Relaxed structures from a DFT study of the aqueous cleavage of the Al-N bond of AlCl2(H2O)-NHAl(OH)2(H2O) (a cluster model of AlN) by HF2⁻; 3 further explicit waters

They can include metastable forms and fragments. Learned potentials proposed many of the starting structures.

The reactants' complex (2 Al, 2 Cl, 2 F, 14 H, 1 N and 7 O atoms, charge -1, singlet), relaxed in B3LYP-D4 in a continuum of water:
28
pbc="F F F"
O 0.493 -1.406 0.073
Al -0.621 -0.56 1.23
O -2.178 -1.336 1.192
O 0.202 -0.392 2.762
N -0.785 1.232 0.583
Al -1.219 1.659 -1.217
O -0.153 0.801 -2.323
Cl -0.885 3.781 -1.503
Cl -3.297 1.17 -1.552
F -0.282 -1.761 -2.222
F 2.165 1.258 -2.28
O -2.613 -2.666 -1.227
O 2.443 1.096 2.308
O 2.788 -0.217 -0.085
H 0.168 -1.604 -0.898
H -2.442 -1.886 1.942
H 0.405 -1.184 3.279
H -1.444 1.724 1.201
H 0.123 1.677 0.779
H -0.239 -0.199 -2.362
H 1.098 1.059 -2.31
H 1.422 -0.992 -0.002
H -1.795 -2.373 -1.689
H -2.534 -2.229 -0.349
H 1.623 0.591 2.551
H 2.161 2.021 2.247
H 2.739 0.353 0.722
H 2.656 0.385 -0.851

The products' complex (2 Al, 2 Cl, 2 F, 14 H, 1 N and 7 O atoms, charge -1, singlet), relaxed in B3LYP-D4 in a continuum of water:
28
pbc="F F F"
O 0.126 0.644 1.436
Al -1.507 0.252 0.96
O -2.644 1.589 0.97
O -1.928 -1.19 1.869
N -1.569 -0.229 -0.925
Al 2.042 0.672 -1.707
O 3.169 -0.53 -0.599
Cl 3.746 1.022 -3.059
Cl 0.512 1.953 -2.934
F 1.901 1.747 -0.354
F 1.038 -0.727 -1.897
O -1.484 3.445 -0.787
O 1.795 -1.467 1.401
O -0.331 -3.214 0.955
H 0.672 1.194 0.844
H -2.811 2.041 1.808
H -0.965 -2.544 1.322
H -1.903 2.8 -0.172
H -1.83 0.565 -1.519
H 3.977 -0.144 -0.226
H 2.663 -0.952 0.178
H -2.256 -0.968 -1.106
H 1.176 -2.207 1.2
H -2.858 -1.452 1.902
H -0.66 -0.563 -1.286
H 1.179 -0.69 1.502
H -0.88 2.915 -1.343
H -0.371 -3.963 1.567

An intermediate (2 Al, 2 Cl, 2 F, 14 H, 1 N and 7 O atoms, charge -1, singlet), relaxed in B3LYP-D4 in a continuum of water:
28
pbc="F F F"
O -0.606 1.293 2.191
Al -0.508 1.036 0.464
O -0.861 2.386 -0.589
O 1.218 0.662 0.046
N -1.651 -0.447 0.094
Al -1.067 -2.247 -0.276
O 0.467 2.847 -2.887
Cl -1.464 -2.844 2.018
Cl -0.678 -1.62 -2.568
F 0.575 -2.763 -0.132
F -2.254 -3.378 -0.782
O 1.706 0.458 -2.47
O 2.266 -1.271 1.384
O 0.54 -0.844 3.465
H -0.237 2.114 2.545
H -1.744 2.78 -0.561
H 1.699 -0.071 0.572
H 1.017 -0.218 -2.654
H -2.214 -0.161 -0.716
H -0.077 2.721 -2.063
H -0.172 2.853 -3.616
H -2.313 -0.503 0.877
H 1.746 -1.152 2.221
H 0.144 -0.02 3.084
H -0.078 -1.54 3.158
H 1.773 -1.965 0.898
H 1.299 1.315 -2.762
H 1.476 0.579 -0.941

An intermediate (2 Al, 2 Cl, 2 F, 14 H, 1 N and 7 O atoms, charge -1, singlet), relaxed in B3LYP-D4 in a continuum of water:
28
pbc="F F F"
O 0.328 0.78 1.819
Al -0.027 1.06 0.089
O -0.46 2.612 -0.657
O 1.903 1.414 -0.247
N -0.019 -0.562 -0.925
Al -0.064 -2.421 -0.179
O -3.082 2.862 -0.876
Cl -0.151 -3.251 -2.4
Cl -2.594 -2.112 -0.059
F -0.303 -4.033 0.485
F 1.728 -2.467 -0.074
O -1.952 0.808 0.498
O 3.429 -0.573 0.471
O -0.11 -1.768 1.714
H 1.238 0.936 2.108
H 0.244 3.199 -0.96
H -2.091 2.952 -0.937
H -2.563 1.423 0.019
H 0.809 -0.574 -1.527
H 2.153 1.683 -1.145
H -3.375 2.638 -1.772
H -0.801 -0.535 -1.585
H 2.804 -1.329 0.316
H 0.071 -0.781 1.866
H -0.96 -1.959 2.141
H 3.598 -0.566 1.426
H -2.292 -0.116 0.361
H 2.541 0.679 0.029

An intermediate (2 Al, 2 Cl, 2 F, 14 H, 1 N and 7 O atoms, charge -1, singlet), relaxed in B3LYP-D4 in a continuum of water:
28
pbc="F F F"
O -2.024 1.662 0.439
Al -1.432 0.221 1.243
O -2.148 -0.144 2.788
O 0.33 0.412 1.625
N -1.573 -1.244 0.019
Al -0.649 -1.15 -1.674
O 0.569 0.237 -1.887
Cl -1.091 -2.612 -3.286
Cl -2.312 0.337 -2.486
F 1.827 2.176 0.853
F 0.695 -2.157 -1.058
O 1.824 -1.709 1.266
O 2.902 0.297 -0.644
O 0.07 2.662 -1.053
H -2.474 1.466 -0.403
H -3.103 -0.288 2.83
H 0.903 -0.416 1.584
H 0.935 1.207 1.306
H -1.269 -2.095 0.505
H 1.477 0.133 -1.459
H 0.301 1.196 -1.686
H 2.608 1.053 -0.069
H 1.4 -2.025 0.43
H 1.791 -2.449 1.89
H -2.576 -1.379 -0.151
H 2.942 -0.457 -0.029
H 0.803 2.625 -0.388
H -0.723 2.442 -0.505

An intermediate (2 Al, 2 Cl, 2 F, 14 H, 1 N and 7 O atoms, charge -1, singlet), relaxed in B3LYP-D4 in a continuum of water:
28
pbc="F F F"
O 0.786 -1.042 1.614
Al 1.117 -1.082 -0.204
O 0.372 -2.53 -0.838
O 2.832 -0.866 -0.448
N 0.185 0.401 -0.885
Al -1.476 1.13 -0.006
O -2.543 0.202 -1.355
Cl -1.267 3.052 -1.386
Cl -3.522 1.962 0.85
F 1.476 1.092 2.604
F -1.586 -0.264 1.127
O -0.439 2.109 1.323
O -2.163 -2.357 -1.599
O 3.452 1.543 0.814
H -0.201 -0.91 1.675
H 0.662 -3.399 -0.53
H 3.434 -1.578 -0.194
H -0.055 0.227 -1.866
H 0.833 1.193 -0.934
H -2.42 -0.802 -1.458
H -3.493 0.361 -1.229
H 1.16 -0.195 2.089
H 0.338 1.709 1.845
H -0.166 2.99 1.023
H -1.207 -2.481 -1.334
H -2.215 -2.638 -2.525
H 3.338 0.705 0.311
H 2.769 1.465 1.517

The products' complex (2 Al, 2 Cl, 2 F, 14 H, 1 N and 7 O atoms, charge -1, singlet), relaxed in B3LYP-D4 in a continuum of water:
28
pbc="F F F"
O 0.305 -1.763 1.41
Al -0.772 -2.671 0.364
O -1.935 -1.558 -0.343
O -1.381 -4.101 1.145
N 0.262 -3.148 -1.21
Al 0.703 1.42 -1.23
O -0.827 0.295 -1.818
Cl 2.136 -0.514 -1.665
Cl 2.531 2.691 -0.478
F -0.457 2.737 -0.824
F 0.866 1.916 -2.914
O 0.402 0.711 0.53
O 0.373 2.279 2.71
O -0.395 4.413 1.192
H 1.116 -2.173 1.741
H -2.625 -1.181 0.219
H -0.375 3.837 0.385
H 0.466 -0.243 0.832
H -0.319 -3.396 -2.017
H -1.252 -0.401 -1.22
H -0.682 -0.135 -2.674
H 0.894 -3.939 -1.049
H 0.135 3.134 2.268
H -2.04 -4.637 0.684
H 0.857 -2.345 -1.495
H 1.266 2.417 3.061
H 0.432 1.295 1.335
H 0.316 5.058 1.059

The reactants' complex (2 Al, 2 Cl, 2 F, 14 H, 1 N and 7 O atoms, charge -1, singlet), relaxed in B3LYP-D4 in a continuum of water:
28
pbc="F F F"
O 0.661 -2.078 0.47
Al -0.074 -1.016 1.745
O -1.815 -1.283 1.75
O 0.803 -1.23 3.231
N 0.109 0.772 1.157
Al -0.864 1.426 -0.439
O 0.396 0.574 -1.643
Cl 0.373 3.381 -0.602
Cl -2.56 2.354 0.851
F -0.455 -1.839 -1.812
F 3.008 -1.827 0.11
O -1.98 -0.172 -0.633
O 2.946 0.516 -0.972
O -1.821 2.002 -2.112
H 0.221 -2.061 -0.439
H -2.166 -2.169 1.911
H 0.833 -2.106 3.636
H -0.138 1.401 1.928
H 1.106 0.951 0.994
H 0.186 -0.386 -1.835
H 3.027 -0.378 -0.527
H 1.73 -1.99 0.311
H -1.526 -0.897 -1.163
H -2.165 -0.603 0.251
H 1.37 0.607 -1.395
H 3.159 1.167 -0.287
H -1.574 2.893 -2.416
H -2.793 1.991 -2.07
